Simulation summary

Task: estimate the r²SCAN+U result for hexagonal MnErO<sub>3</sub> (space group P6<sub>3</sub>cm).
Answer: B<sub>0</sub> 174 GPa